NiPtSi2 (space group Pmc21)
functional: DFT-r2SCAN
DOS near EF (about ±0.2 eV): 0.219 states/eV per atom

O4TiV (space group Cmmm), (100)-plane biaxial strain: +0.8%
functional: DFT-PBEsol
DOS near EF (about ±0.2 eV): 0.476 states/eV per atom
spin polarization ratio near the Fermi energy: 98.30 %
maximum site-projected spin moment: 0.743 μB
energy relative to the unstrained structure: 2.303 meV atom⁻¹
average of the two in-plane principal stresses (tension taken as positive): 4.622 GPa

Bi2FeMnO6 (space group P4/mmm), at 8 GPa
functional: DFT-PBE
DOS near EF (about ±0.2 eV): 0.354 states/eV per atom
spin polarization ratio near the Fermi energy: -42.99 %
maximum site-projected spin moment: 3.123 μB

LaNiGa2 (space group Cmmm), at 3 GPa
functional: DFT (LDA)
DOS near EF (about ±0.2 eV): 0.699 states/eV per atom

Au2AgSn (space group P-6m2)
functional: LAK
DOS near EF (about ±0.2 eV): 0.462 states/eV per atom

gray tin (elemental tin), (111)-plane biaxial strain: +1%
functional: DFT-r2SCAN
DOS near EF (about ±0.2 eV): 0.024 states/eV per atom

Cs3Rb (space group Fm-3m), +2% biaxial strain in the (111) plane
functional: DFT-PBEsol
DOS near EF (about ±0.2 eV): 1.076 states/eV per atom
⟨vF⟩: 4.499 10⁵ m/s
energy relative to the unstrained structure: 1.305 meV atom⁻¹
average of the two in-plane principal stresses (tension taken as positive): 0.099 GPa

ordered Zr0.4Ti0.6N (space group C2/m), (001)-plane biaxial strain: -0.75%
functional: DFT-PBE
DOS near EF (about ±0.2 eV): 0.416 states/eV per atom
energy relative to the unstrained structure: 2.087 meV atom⁻¹
average of the two in-plane principal stresses (tension taken as positive): -4.057 GPa